Formula & Space group & Theory & Result \\
\hline
Li3Fe13Co4 & I4/mcm & r²SCAN & largest atomic magnetic moment 2.96 μ_B; magnetic polarization J 1.87 T; absolute value of the spin polarization at EF 51 %; FM stabilisation energy against the most favourable competing order 72 meV per magnetic atom \\
RbCrCl3 & Cmcm & r2SCANh & computed Eg^dir 2.25 eV; mass density 3.03 g/cm3 \\
Li2VIO7 & P1 & r2SCAN+U & atomic volume 11.3 Å^3/atom \\
tetragonal Mn2PtSn & - & r²SCAN & atomic volume 16.5 Å^3/atom \\
CuScWCl7 & P-1 & r2SCAN+rVV10 & mass density 4.01 g/cm3; signed distance to the hull of all other phases (positive above) 35 meV atom⁻¹; cohesive energy 4.12 eV per atom \\
LiEuP & P6_3/mmc & r2SCAN+rVV10 & largest atomic magnetic moment 6.83 μ_B; magnetic polarization J 1.34 T; absolute value of the spin polarization at EF 100 %; FM stabilisation energy against the most favourable competing order 21 meV per magnetic atom \\
double perovskite Ba2YbRuO6 & - & r²SCAN & E_f -2.66 eV per atom \\
LiAuCl2 & R-3m & r²SCAN & r2SCAN high-frequency relative permittivity 3.75 \\
U3AsN4 & P4/mmm & r²SCAN & atomic volume 15.3 Å^3/atom \\
Ba2Lu2Hf2O9 & P3 & HSE & atomic volume 14.3 Å^3/atom \\
Ti2Ta4Ni3 & I4/mcm & r²SCAN & atomic volume 15.2 Å^3/atom \\
Ni2MnAl & I4/mmm & r²SCAN & atomic volume 12.0 Å^3/atom \\
BaSbO3 & C2/c & r²SCAN & mass density 6.61 g/cm3; cohesive energy 4.82 eV per atom \\
Sr3CoO5 & P6_3mc & r2SCAN+U & computed Eg^dir 0.87 eV \\
CaLa3Co3C3 & Amm2 & r²SCAN & largest atomic magnetic moment 1.21 μ_B; magnetic polarization J 0.00 T; absolute value of the spin polarization at EF 0.0 %; FM stabilisation energy against the most favourable competing order -112 meV per magnetic atom \\
Li11Mn2Br2Cl13 & Immm & r2SCAN+U+rVV10 & computed Eg^dir 3.33 eV \\